{"formula": "gaseous HfCl2(NH2)2", "xc": "PBE0-D3(BJ)", "μ [D]": 3.12, "highest occupied molecular orbital (HOMO) energy [eV]": -7.82, "computed H-L gap [eV]": 6.93, "E_ZPE [kJ/mol]": 135.2, "S° at T = 298 K [J/(mol K)]": 402, "harmonic frequency of the strongest IR band [cm⁻¹]": 471}
{"formula": "gaseous SeO2(OH)2", "case": "name: dihydroxodioxoselenium", "xc": "ωB97M-V without VV10//ωB97X-D3(BJ)", "dipole moment μ [D]": 2.74}
{"formula": "gaseous TeHCl", "case": "name: chlorohydridotellurium", "xc": "ωB97M-V without VV10//ωB97X-D3(BJ)", "dipole moment μ [D]": 1.82}
{"formula": "gaseous Ir(C5Me5)(C2H4)2", "case": "name: bis(ethylene)(pentamethylcyclopentadienyl)iridium", "xc": "ωB97M-V without VV10//ωB97X-D3(BJ)", "dipole moment μ [D]": 2.78}
{"formula": "gaseous HfCl4(NH3)", "xc": "PBE0-D3(BJ)", "μ [D]": 5.49, "highest occupied molecular orbital (HOMO) energy [eV]": -8.86, "computed H-L gap [eV]": 7.17, "E_ZPE [kJ/mol]": 114.8, "S° at T = 298 K [J/(mol K)]": 427, "harmonic frequency of the strongest IR band [cm⁻¹]": 369}
{"formula": "gaseous V(NtBu)Me3", "xc": "PBE0-D3(BJ)", "μ [D]": 0.79, "highest occupied molecular orbital (HOMO) energy [eV]": -7.25, "computed H-L gap [eV]": 5.87, "E_ZPE [kJ/mol]": 605.0, "S° at T = 298 K [J/(mol K)]": 511, "harmonic frequency of the strongest IR band [cm⁻¹]": 1349}
{"formula": "Y + Hg system (two neutral atoms in free space)", "case": "lowest electronic state found, positive when Hg carries the partial positive charge", "xc": "scalar-relativistic r2SCAN", "μ at 0.8 Å separation [D]": -6.16, "μ at 0.9 Å separation [D]": -6.20, "μ at 1 Å separation [D]": -6.60, "μ at 1.1 Å separation [D]": -7.12, "μ at 1.2 Å separation [D]": -1.66, "μ at 1.3 Å separation [D]": -2.19}
{"formula": "gaseous GaMe2(SH)", "case": "name: dimethyl(sulfanyl)gallium", "xc": "ωB97M-V without VV10//ωB97X-D3(BJ)", "dipole moment μ [D]": 1.95}
{"formula": "I + W system (two neutral atoms in free space)", "case": "lowest electronic state found, positive when W carries the partial positive charge", "xc": "scalar-relativistic r2SCAN", "μ at 0.4 Å separation [D]": 1.84, "μ at 0.45 Å separation [D]": 2.65, "μ at 0.5 Å separation [D]": 3.55, "μ at 0.6 Å separation [D]": -1.46, "μ at 0.7 Å separation [D]": -4.91, "μ at 0.8 Å separation [D]": -4.51}
{"formula": "gaseous SMe", "case": "name: methanethiyl radical", "xc": "ωB97M-V without VV10//ωB97X-D3(BJ)", "dipole moment μ [D]": 1.65}
{"formula": "gaseous Rh(C2H4)(CO)", "case": "name: carbonyl(ethylene)rhodium", "xc": "ωB97M-V without VV10//ωB97X-D3(BJ)", "dipole moment μ [D]": 1.49}
{"formula": "Cd + Os system (two neutral atoms in free space)", "case": "lowest electronic state found, positive when Os carries the partial positive charge", "xc": "scalar-relativistic r2SCAN", "μ at 2.6 Å separation [D]": -0.28}